orthorhombic Nb₅Ru in Cmmm / HISS / calculated E_gap 0.00 eV
cubic BaCl2 in Fm-3m / PBEsol / formation energy per atom -2.64 eV per atom [experiment: BaCl2 (Pnma): formation enthalpy = -862.7 kJ/mol, or -2.98 eV/atom (298 K)]
MgAgF4 in P21/c / r2SCAN / wavenumber of the lowest-lying optical phonon at the Brillouin zone centre (negative if imaginary) 42.32 cm⁻¹
trigonal ZnSnSe in P3m1 / r²SCAN+SOC / formation energy per atom -0.18 eV per atom
monoclinic Sb₃ScSe₂S₂Te₂ in Cm / rVV10 / electron effective mass 0.22 mₑ
tetragonal BaRhIrAl₂ in I4̄m2 / PBEsol / elastic stiffness coefficient c33 89.49 GPa / elastic stiffness coefficient c44 36.22 GPa / polarization-averaged intraband plasma energy 2.596 eV / basal-plane Drude plasma energy ħω_p 2.615 eV / ρ0λ averaged over transport directions 39.23 10⁻¹⁶ Ω m² / bulk resistivity × MFP, basal plane 40.80 10⁻¹⁶ Ω m²
hexagonal Mo₂Co₃Ag in P6̄m2, on the lattice of Mo2Co3Ni / HSE12 / magnetization M 1.20 μB/atom
monoclinic HfTaW₄C₄ in P2/m / SG4 / formation energy per atom -0.37 eV per atom
trigonal HfMo₄Se₉Te in P3m1 / rVV10 / elastic stiffness coefficient c33 50.44 GPa / elastic stiffness coefficient c44 16.07 GPa / Hill-averaged Poisson ratio 0.253
cubic HfMo in Fd3̄m / PBEsol / ρ 12.96 g cm⁻³ / average nearest-neighbor distance 2.837 Å / lattice constant a 6.553 Å / average Mo-site bond length (8 nearest neighbors) 2.837 Å
tetragonal Mg₃Cu₂In in P4/mmm, on the lattice of Mg3Pd2In / OFR2 / density of electronic states g(E) within roughly 0.2 eV on either side of the Fermi level 0.311 states/eV per atom
cubic NaAg₃HfS₄ in P4̄3m / r2SCAN / lattice constant a 6.108 Å / ρ 4.761 g cm⁻³ / average nearest-neighbor distance 2.520 Å / mean Ag–neighbor distance (4 nearest neighbors) 2.577 Å